AlIn2ScN4 (P2/m)
functional: PBEsol
electron effective mass: 0.17 m_e

IrKS2 (P-3m1)
functional: LDA (VWN)
electron effective mass: 0.41 m_e

Rb4TeSe (P4/mmm)
functional: PBEsol
electron effective mass: 0.30 m_e

ZnMg3Si2S8 (R-3m)
functional: PBEsol
electron effective mass: 0.20 m_e

CaSrNI (R3m)
functional: HLE17
electron effective mass: 0.68 m_e

Pb4ZnSe2Te3 (R3m)
functional: r2SCAN
electron effective mass: 0.22 m_e

ScIn3O6 (Pmn21)
functional: r2SCAN+D3(BJ)-ATM
electron effective mass: 0.24 m_e

stannite-type HgCu2GeTe4
functional: HSE06
electron effective mass: 0.05 m_e

InTl3Fr2Cl6 (Amm2)
functional: PBEsol
electron effective mass: 0.52 m_e

GaInB3P5 (Cm)
functional: HSE06
electron effective mass: 0.39 m_e

Li2MgC2O6 (R-3m)
functional: r2SCAN
electron effective mass: 1.01 m_e

In2Cs3I5 (C2/m)
functional: PBEsol
electron effective mass: 0.74 m_e

HgK2Te (Fm-3m)
functional: PBEsol
electron effective mass: 0.32 m_e

ZrSrAs2O8 (C2/m)
functional: r2SCAN
remark: doubtful
electron effective mass: 0.99 m_e

Al4GeSiO10 (Amm2)
functional: r2SCAN
electron effective mass: 0.60 m_e

Al2MgSiO6 (R-3)
functional: PBEsol
electron effective mass: 0.39 m_e